Simulation summary

At the ωB97M-V/SMD//B3LYP-D4 with no outer waters level, the aqueous conversion of [Fe(OH)(H2O)5]⁺ (octahedral, quintet) to [Fe(OH)(H2O)4]⁺ (trigonal bipyramidal, quintet) (balanced by liquid water) (remark: not checked against measurements) shows a standard Gibbs energy change at 25 °C of 3.5 kJ/mol.

At the r2SCAN-D4/SMD//B3LYP-D4 with no outer waters level, the aqueous conversion of [Co(C2O4)2(H2O)2]²⁻ (octahedral, quartet, ligand bound by 4 carboxyl O) to [Co(C2O4)2(H2O)3]²⁻ (octahedral, quartet, ligand bound by 3 carboxyl O) (balanced by liquid water; ligand, in any protonation state: oxalate) (remark: not checked against measurements) shows a standard Gibbs energy change at 25 °C of 26.2 kJ/mol.

At the LC-ωPBE-D3(BJ)/SMD//B3LYP-D4 with no outer waters level, the aqueous conversion of [Sr(C2H6O7P2)(H2O)5] (square antiprismatic, singlet, ligand bound by 1 alcohol OH and 2 phosphoryl O, protonated at coordinated alcohol O and phosphoryl O ×2) to [Sr(C2H6O7P2)(H2O)7] (capped square antiprismatic, singlet, ligand bound by 1 alcohol OH and 1 phosphoryl OH, protonated at coordinated alcohol O, coordinated phosphoryl O and phosphoryl O) (balanced by liquid water; ligand, in any protonation state: 1-hydroxyethane-1,1-diphosphonate) (remark: not checked against measurements) shows a standard Gibbs energy change at 25 °C of 25.2 kJ/mol.

According to ωB97M-V/SMD//B3LYP-D4 with no outer waters, the aqueous conversion of [Co(H3SiO4)(H2O)5]²⁺ (octahedral, singlet, ligand bound by 1 O, protonated at O ×3) to [Co(H3SiO4)(H2O)5]²⁺ (octahedral, quintet, ligand bound by 1 O, protonated at O ×3) (ligand, in any protonation state: silicate) (remark: not checked against measurements) has a standard Gibbs energy change at 25 °C of 7.7 kJ/mol.